When Bi on Si's site next to Te on Si's site in diamond cubic Si (Fd-3m) (charge 0, spin 1/2, about C3v symmetry, nucleus: Te with 3 Si at 2.57 to 2.58 Å and 1 Bi at 3.21 Å, part of the defect, 2.57 Å from the atom with the most spin) is calculated with DFT-HSE06 (remark: probably depends on the cell's size; the isotropic part lacks core polarization; in a test radical the isotropic part was over 25% off the all-electron value), the smallest-magnitude principal value of the ¹²⁵Te hyperfine tensor is -1952 MHz, the second-largest-magnitude principal hyperfine constant of ¹²⁵Te is -1952 MHz and the principal hyperfine constant A of ¹²⁵Te with the greatest absolute value is -2114 MHz.